## Ba4Sr8Mg3In (I4mm)
r2SCAN+SOC results
mean density of states in a window of roughly ±0.4 eV centred on E_F: 1.052 states/eV per atom

## CdZnO2 (Cmmm)
DD-r2SCANH results
calculated largest energy gap near the Fermi level: 1.918 eV
calculated E_gap (HOMO-LUMO): 1.918 eV

## Ge3Si13 (Pmm2)
TASK results
calculated largest energy gap near the Fermi level: 0.846 eV
calculated E_gap (HOMO-LUMO): 0.846 eV

## Ni2CuTe4S2 (Cm)
SG4 results
mean density of states in a window of roughly ±0.4 eV centred on E_F: 0.573 states/eV per atom

## La2ScZn (P4mm)
r2SCAN+SOC results
mean density of states in a window of roughly ±0.2 eV centred on E_F: 1.174 states/eV per atom
average electron speed at the Fermi level: 2.918 10⁵ m/s

## Au3Sn2Bi(100) surface (P21/m), 14.4 Å film
DFT (r2SCAN) results
⟨d_NN⟩: 2.799 angstrom
film thickness measured between the outermost atomic centers: 13.71 angstrom
minimum distance between any two atoms: 2.723 angstrom

## Ti3MoSi4 (Cmc21), Ge substituting for Si (site 3 of 3), 12.5% Ge
hybrid DFT (HSE06) results
mean density of states in a window of roughly ±0.4 eV centred on E_F: 0.442 states/eV per atom

## Nb4SnC2S (P-6m2)
r2SCAN+SOC results
mean density of states in a window of roughly ±0.2 eV centred on E_F: 0.418 states/eV per atom